Computed values

Crystal	Space group	Method	Result
BiInMoO6	P-31c, trigonal	HSE06 hybrid DFT	calculated VBM–CBM gap 1.6 eV
NaAgPb2Br6	R3, rhombohedral	r2SCAN+rVV10	energy separation ΔE to the next valence band 0.00 eV